First-principles data

Formula  System  Functional  Sn-C distance (breaking bond) [Å]  Sn-C Mayer bond order (breaking bond)  H-O distance (breaking bond) [Å]  H-O Mayer bond order (breaking bond)  Sn-O distance (forming bond) [Å]  Sn-O Mayer bond order (forming bond)
transition state for conversion of Sn(CH3)4 and CH3OH into Sn(CH3O)(CH3)3 and CH4 by homogeneous vapor-phase protonolysis  singlet reaction channel  ωB97X-D3(BJ)  2.52  0.53  1.17  0.48  2.23  0.41